First-principles data

GGA-PBEsol gives a sheet of Sb2SeTe2 (+3% biaxial strain in its plane) an avg. NN distance rNN of 2.963 angstrom, a separation of the outermost nuclei along the surface normal of 7.005 angstrom, a minimum distance from Se to its nearest neighbors of 2.833 angstrom and a maximum distance from Se to its first-shell neighbors of 2.833 angstrom.